Computed values

When the neutral hydrogen interstitial (H$_\text{i}$) in TiPtSe$_{3}$Te in P3m1 (24-atom cell, from the pure elements) is calculated with r2SCAN+D3(BJ), the defect formation energy is 0.84 eV.